Simulation summary

r2SCAN with HSE06 band edges gives substitutional N on the S site in copper germanium sulphide (No. 44) (crystallographic site 2b, atomic coordinates (0, 0.5, 0.26)) an acceptor ionization energy (-1/0) of 0.04 eV and a (-1/0) charge transition level below the CBM of 0.61 eV. r²SCAN gives the (0 1 0) face of CaCu2Sn2 (No. 12) (outermost layer CaCu2Sn2, subsurface CaCu2Sn2) a vacuum work function of 4.10 eV. r2SCAN+rVV10 predicts that the (001) surface of Ag2GaAlTe4 (I-4) (ending in half a plane of AgGa over 2 Te) has a mean E_surf of 0.58 J/m², an unoccupied surface-state position below the conduction band edge of 0.78 eV and a mean tensile surface stress averaged over in-plane directions of 0.7 N/m. r2SCAN with HSE06 band edges predicts that ordered Hf0.5Zr0.5O2 (No. 4) (remark: only lower bounds) has a p-type pinning energy E_pin(p) − E_VBM of 1.02 eV and an n-type doping limit (E_CBM − EF) of 0.19 eV. r2SCAN with HSE06 band edges gives substitutional Sr on the C site in 4H-carborundum (2a (0, 0, 0.19)) (remark: further charges may be stable) a (+3/+4) charge transition level above the VBM of 0.61 eV, a (+3/+4) charge transition level below the CBM of 2.54 eV, a (+2/+3) charge transition level above the VBM of 1.64 eV, a (+2/+3) charge transition level below the CBM of 1.50 eV, a (+1/+2) charge transition level above the VBM of 2.02 eV and a (+1/+2) charge transition level below the CBM of 1.12 eV. PBE0 predicts that Mg on Hf's site next to Zr on Hf's site in HfO2 (Pca21) (remark: the host may rearrange around Mg_Hf(0)) has a binding energy of the complex (> 0 is attractive) for Mg_Hf⁰ + Zr_Hf⁰ -> (Mg_Hf–Zr_Hf)⁰ of 0.53 eV. r²SCAN predicts that Zr4GeSi (P4/mcc) has a calculated Eg of 0.00 eV. r²SCAN predicts that the (0 0 1) face of UFeSi (No. 62) (outermost layer U, subsurface Si) has a mean in-plane tensile surface stress of -0.3 N/m. r2SCAN with HSE06 band edges predicts that substitutional B on the Ge site in LiCa7Ge3H3 (No. 62) (Wyckoff position 4c at (0.39, 0.25, 0.42), growth conditions giving the defect its lowest formation energy) has an energy of defect formation with the Fermi level at the gap centre of 1.28 eV. r²SCAN gives a neutral Cu-site vacancy in dicalcium cuprate (No. 71) (copper-rich environment) an unrelaxed defect formation energy of 3.14 eV and a variation of the total magnetic moment of 1 μB. r2SCAN with HSE06 band edges gives substitutional Cl on the O site in Y3AlO6 (No. 36) (4a (0, 0.45, 0.71)) a (0/+1) charge transition level above the VBM of 5.12 eV, a donor ionization energy (0/+1) of 0.96 eV, an acceptor ionization energy (-1/0) of 5.23 eV and a (-1/0) charge transition level below the CBM of 0.84 eV. DD-RSH-CAM predicts that H in an interstitial position in RbIn5S8 (No. 12) (remark: further charges may be stable) has a (0/+1) charge transition level above the VBM of 2.74 eV and a donor ionization energy (0/+1) of 0.00 eV. r²SCAN gives Au migration by the interstitial mechanism in SiGe (F-43m) (ordered zinc-blende, charge +1) a three-dimensional migration energy of 0.41 eV. HSE06 gives substitutional C on the O site in rutile tin(IV) oxide (No. 136) a total magnetisation (charge state +2) of 0 μB and a total magnetisation (charge state -1) of 1 μB. r2SCAN with HSE06 band edges gives substitutional Cl on the O site in barium tungsten oxide (No. 14) (4e site (0.14, 0.75, 0.71)) (remark: further charges may be stable) a luminescence band width at 300 K for capture of a hole by the defect with charge 0 of 0.68 eV. HSE06 predicts that interstitial O in tetragonal zircon BiVO4 (I41/amd) has a (0/+1) charge transition level above the VBM of 0.82 eV, a donor ionization energy (0/+1) of 2.92 eV, a (-2/0) charge transition level above the VBM of 2.11 eV and a (-2/0) charge transition level below the CBM of 1.63 eV.